First-principles data

Q: What does optB88-vdW//rev-vdW-DF2 give for decomposition of adsorbed MoO(OH)I2 to adsorbed MoOI2 and adsorbed OH on the Mo(111) surface (remark: the same calculation in rev-vdW-DF2 missed its lab check; the barrier may be far too high, as the path may not begin at the reactant's lowest pose; only an estimate, as no saddle converged)?
A: The activation barrier relative to the adsorbed reactant is 0.94 eV.